Simulation summary

formula  system  theory  remark  result
gas-phase dissociative ionization e⁻ + ReO2Me → Re(O)Me⁺ + O + 2 e⁻  -  CCSD(T)//ωB97X-D3(BJ)  not checked against measurements; a large triples correction; a ground state's spin is unsure  thermochemical threshold energy at 0 K 15.25 eV
pair of neutral F and Rh atoms in vacuum  zero of energy at infinitely separated atoms, lowest electronic state obtained  scalar-relativistic CCSD(T)  not checked against measurements  interaction energy (0.3 Å apart) 3086.2 eV; interaction energy (0.35 Å apart) 2106.0 eV; interaction energy (0.4 Å apart) 1498.7 eV; interaction energy (0.45 Å apart) 1095.9 eV; interaction energy (0.5 Å apart) 804.0 eV; interaction energy (0.6 Å apart) 430.9 eV
ZrI3 adsorbed on Si-terminated ZrSi2(021) (axes c < a < b)  -  rev-vdW-DF2  -  shortest bond from adsorbate Zr to surface Si 2.63 Å; shortest bond from adsorbate Zr to surface Zr 3.35 Å; shortest bond from adsorbate I to surface Zr 3.20 Å; longest Zr-I bond length within the adsorbate 2.88 Å
gaseous SiEt2Cl2  name: dichlorodiethylsilane  ωB97M-V//ωB97X-D3(BJ)  -  change in the cation's energy on relaxing from the neutral's geometry -0.66 eV
the gas-phase ion-pair formation e⁻ + InMe3(NH3) → InMe2(NH3)⁺ + CH3⁻ + e⁻  -  ωB97M-V//ωB97X-D3(BJ)  not checked against measurements  thermochemical threshold energy at 0 K 7.83 eV
a-SiO₂ (4.1 OH/nm²)  (1-ethyl-1,4-cyclohexadiene)(ethylbenzene)ruthenium adsorbed on a full inhibitor layer of (dimethylamino)trimethylsilane (bound by SiMe3(NMe2) + H* → SiC3H9* + C2H7N; 2.8 per nm²), in-plane cell area 1.45 nm²  ωB97M-V//r2SCAN+rVV10  not checked against measurements; crowded by its periodic images; one patch of a glass that a learned potential made; the slab has a lower form  molecular adsorption energy (negative if bound) -0.75 eV
*SiF₃I → *SiF₃ + *I on t-WSi₂(112) (tetragonal phase, Si-terminated)  -  optB88-vdW//rev-vdW-DF2  the same calculation in rev-vdW-DF2 missed its lab check  activation barrier from the adsorbed reactant 0.27 eV; energy of the transition state relative to the gas-phase reactant -0.19 eV
the gas-phase reaction W(OH)5 → W(OH)4 + OH  -  ωB97M-V//PBE0-D3(BJ)  not checked against measurements  bond dissociation enthalpy at 298 K 392.3 kJ/mol; Gibbs energy of reaction at 298 K and 1 bar 348 kJ/mol; Gibbs energy of reaction at 500 K and 1 bar 316 kJ/mol; Gibbs energy of reaction at 700 K and 1 bar 284 kJ/mol